Simulation summary

We ran r2SCAN+rVV10 on ZnTl2SnP4 [I-42m] and found that its E_form is 0.0 eV per atom.

We ran r2SCAN meta-GGA on HfTaNbC3 [P-3m1] and found that its E_form is -0.9 eV per atom.

When BaAg₂SiS₃Se [No. 1] is calculated with optPBE-vdW, the E_form is -1.0 eV per atom.

When niobium ruthenium aluminum carbide (Nb₆RuAlC₄) [No. 187] is calculated with HSE06 hybrid DFT (remark: doubtful: it includes the strain energy of another functional's geometry), the E_form is -0.6 eV per atom.

We ran HSE06 hybrid DFT on MnPSe [Pmn21] and found that its E_form is 0.1 eV per atom.

When Ru₄AlSn₃ intermetallic [No. 229] is calculated with r2SCAN meta-GGA, the E_form is -0.2 eV per atom.

We ran r2SCAN meta-GGA on magnesium silver tin sulfide (MgAg₂SnS₄) [No. 82] and found that its E_form is -0.7 eV per atom.

We ran PET-OMat-S (machine-learned potential) on MgRuCuSn [F-43m] and found that its E_form is 0.0 eV per atom.

We ran r2SCAN meta-GGA on AgNi₂In intermetallic [No. 194] and found that its E_form is 0.1 eV per atom.

When Nb₃Ni₂ intermetallic [No. 139] is calculated with DFT (PBEsol), the E_form is -0.1 eV per atom.

When PdIn2 [Fm-3m] is calculated with DFT (PBEsol), the E_form is -0.4 eV per atom.

When Al₂ScZn intermetallic [No. 216] is calculated with DFT-LDA, the E_form is -0.2 eV per atom.